- (1 0 0)-oriented Rh3YO6 surface [Cmmm, #65], terminated by 2 O, with 2 Rh beneath: DFT (r2SCAN) WF 5.46 eV
- (10-10)-oriented SiP2O7 surface [P63/m, #176], terminated by 2 O (out of P2O3), with P2O (out of P2O3) and 2 O beneath, from the bulk band edges: hybrid DFT (HSE06) ionisation energy 12.79 eV
- (10-10)-oriented InPdHo surface [P-62m, #189], terminated by a half-occupied layer of InPdHo, with In beneath: DFT (r2SCAN) direction-averaged surface stress (tensile positive) 0.9 N/m
- ordered MgTe0.25Se0.5S0.25 [P-4m2, #115], N substitutional on S (N(S)): r²SCAN+rVV10 with HSE06 band edges (remark: further charges may be stable) emission linewidth at 300 K for electron capture by the 0 charge state 0.47 eV
- (1 1 0)-oriented rutile TaO2 surface, O-terminated, with Ta2O2 beneath: DFT (r2SCAN) direction-averaged surface stress (tensile positive) -0.2 N/m
- Zn3In2O6 [P21/m], (001) surface, ending in 3 O over 3 Zn: DFT (r2SCAN) direction-averaged surface stress (tensile positive) 3.0 N/m
- VSr2N3 [C2/c, #15], vanadium vacancy defect (Va(V)), in the growth regime where the defect forms most readily: r²SCAN with HSE06 band edges (remark: further charges may be stable) formation energy at the VBM for charge state -3 10.37 eV, formation energy at the VBM for charge state -4 12.93 eV, formation energy at the VBM for charge state -5 15.51 eV
- příbramite (CuSbSe2), Sb vacancy defect (v(Sb)), in the growth regime where the defect forms most readily: r²SCAN+rVV10 with HSE06 band edges (remark: further charges may be stable) formation energy with the Fermi level at midgap 0.62 eV
- CuYS2 [Pnma, #62], Zr substitutional on Y (Zr(Y)): r²SCAN with HSE06 band edges (0/+1) charge transition level above the VBM 1.86 eV, (0/+1) charge transition level below the CBM 0.81 eV
- V3B2 [P4/mbm], dilute O solute on B's site: DFT (r2SCAN) dissolution enthalpy under solute-saturated conditions 2.35 eV, volume change -0.1 Å³ per solute atom
- (1 0 1)-oriented VErO4 surface [I41/amd, #141], Er-terminated, with 2 O beneath: DFT (r2SCAN) surface formation energy 1.10 J/m²
- rhombohedral SbI3 [R-3, #148], I vacancy defect (v(I)), in equilibrium with the host's decomposition products: r²SCAN+rVV10 with HSE06 band edges formation energy at the VBM for charge state +1 -0.14 eV, formation energy at the VBM for charge state -1 2.33 eV
- TaZn2N3 [Cmc21, #36], W substitutional on Ta (W(Ta)): DD-RSH-CAM (0/+1) charge transition level above the VBM 3.06 eV, (0/+1) charge transition level below the CBM 0.98 eV, (−1/0) charge transition level above the VBM 3.44 eV, (−1/0) charge transition level below the CBM 0.61 eV
- Ti3AlN [Pm-3m], dilute Co solute: DFT (r2SCAN) (remark: it replaces Al; with a chemical potential of -0.78 eV for the replaced atom) solution energy relative to the elemental solute -0.37 eV
- NiZn0.238Sc0.762Sb [F-43m, #216], configurationally random alloy: DFT (r2SCAN) cell volume per atom 18.4 Å3/atom
- LiAsO3 [C2/c], (100) surface, ending in half a plane of Li over O, from the bulk band edges: DFT (r2SCAN) CBM depth below vacuum 2.48 eV
- 2H-MoSe2 [P63/mmc, #194], Br substitutional on Se (Br(Se)): hybrid DFT (HSE06) (remark: The perfect crystal gains by a distortion that a defect or a carrier set off in another calculation, so it is probably unstable at 0 K, and these numbers are for the undistorted form) (0/+1) charge transition level above the VBM 0.96 eV, (0/+1) charge transition level below the CBM 0.52 eV
- (1 0 0)-oriented Mo3Sc2O12 surface [Pbcn, #60], O-terminated, with O and MoO beneath: DFT (r2SCAN) calculated forbidden gap width at the crystal surface 3.77 eV
- (1 1 0)-oriented sulvanite-type TaCu3S4 surface, terminated by a half-occupied layer of Cu2S2, with CuTaS2 beneath: DFT (r2SCAN) lowest empty surface level below the bottom of the conduction band 0.33 eV, direction-averaged surface stress (tensile positive) 0.1 N/m
- Zn4Te3Se [P-43m], interstitial Te: r²SCAN+rVV10 with HSE06 band edges no. of unpaired electrons for defect charge +1 1, no. of unpaired electrons for defect charge 0 0.00
- (0 1 0)-oriented Cu3CoP4O16 surface [Pm, #6], terminated by 2 O, with CuCoP2O4 beneath: DFT (r2SCAN) WF 8.23 eV
- MnCu4Sn [F-43m], (100) surface, ending in 2 Cu over Sn: DFT (r2SCAN) WF 4.23 eV
- rutile SnO2, Ti interstitial migration, 3+ charge state, unpaired electrons: 1: CCSD(T) embedded in RPA+ (remark: At the lowest form or the saddle a carrier is only weakly bound, and spreads over much of the supercell; this method missed its lab check) ΔE_m ([0 0 1] direction) 1.06 eV
- anatase TiO2 [I41/amd], interstitial H next to interstitial H: DFT (r2SCAN) E_b ((H(i)-H(i))[+2] from H(i)[+1] + H(i)[+1], energy released on pairing) 0.01 eV